DFT results

| formula | space group | system | theory | remark | strain normal to the (0001) plane [%] |
|---|---|---|---|---|---|
| GaNi2Y | #194 | -3% equibiaxial strain in (0001) | r²SCAN | - | 2.698 |
| MoW2Se6 | #187 | -1.5% equibiaxial strain in (0001) | HSE06+D3 | - | 0.524 |
| NiSbSn | #166 | -1% equibiaxial strain in (0001) | r²SCAN | - | 1.905 |
| Sc4Se3Te3 | R-3m | +0.75% biaxial strain in the (0001) plane | HSE06+D3 | - | -0.396 |
| Ga7As6Sb | #160 | +1% equibiaxial strain in (0001) | r²SCAN | - | -0.418 |
| CsTlTaCl6 | P3m1 | +3% biaxial strain in the (0001) plane | r²SCAN | - | -1.281 |
| Sn2SiGe2 | R3m | +2.4% biaxial strain in the (0001) plane | r²SCAN | - | -1.066 |
| NbAu2 | P6/mmm | +3% biaxial strain in the (0001) plane | r²SCAN | - | -1.213 |
| V2Ta2NiCo6 | #156 | -1.5% equibiaxial strain in (0001) | r²SCAN | - | 1.151 |
| Ru3Ti2Zr2N7 | #160 | -1% equibiaxial strain in (0001) | r²SCAN | - | 1.170 |
| AuCa2O2Cl | #166 | +2% equibiaxial strain in (0001) | HSE | - | -1.228 |
| Ga2Y2Sc3N7 | #160 | +2.4% equibiaxial strain in (0001) | r²SCAN | - | -1.120 |
| Zn2V3MnO8 | R-3m | -1.5% biaxial strain in the (0001) plane | GGA-PBEsol | - | 1.231 |
| Pt9LiAg2 | P-3m1 | -0.8% biaxial strain in the (0001) plane | r²SCAN | - | 0.760 |
| SrLaZn2Si2 | P-3m1 | +1.5% biaxial strain in the (0001) plane | r²SCAN | - | -0.977 |
| Si3GeSn2 | #156 | -1% equibiaxial strain in (0001) | r²SCAN | - | 0.345 |
| RhMgCa2O6 | #148 | -3.6% equibiaxial strain in (0001) | r²SCAN | not the ground state | 3.414 |
| ordered W0.25Mo0.75Se2 | #187 | -2% equibiaxial strain in (0001) | HSE06+D3 | - | 0.734 |
| Ga3AlAsSb3 | #156 | +2% equibiaxial strain in (0001) | r²SCAN | - | -0.715 |
| Hg3PbSSe3 | #156 | -4.5% equibiaxial strain in (0001) | HSE | - | 3.775 |
| Hg2Zn5S5Se2 | R3m | -0.8% biaxial strain in the (0001) plane | HSE | - | 0.551 |
| HgCo2RhSc4 | #166 | -2.4% equibiaxial strain in (0001) | GGA-PBEsol | - | 2.850 |
| MgInSb | #160 | -2.4% equibiaxial strain in (0001) | r²SCAN | - | 2.589 |
| CdZn4S2Se3 | R3m | -2.4% biaxial strain in the (0001) plane | HSE | - | 1.635 |